Formula; Space group; System; Theory; Remark; Eem^vert (e⁻ capture, initial q = +2) [eV]; Vertical optical ionization energy, electron to the conduction band, initial charge state +1 [eV]; Vertical optical emission energy, defect to valence band, charge +1 before capture [eV]; Vertical absorption energy for exciting a valence band electron to the defect at charge +2 [eV]
InGaZnO₄ (indium gallium zinc oxide); P2/m; defect pair of W substituting for In and an O interstitial, cation-ordered structure, In site coordinated by 6 O, average distance 2.19 Å, total magnetic moment 1 μB for q = +2 and 0 μB for q = +1, metastable configuration for q = +1; DD-r²SCAN; "one charge is never the lowest (negative U); such values missed their lab check"; 0.84; 3.77; 0.31; 3.24